Computed values

Q: What does OFR2 give for TaTiW₈ in P-1, triclinic (remark: doubtful: it includes the strain energy of another functional's geometry)?
A: The energy relative to the composition-weighted average of TiW₄ and TaW₄ in their C2/m forms is -2.373 meV atom⁻¹.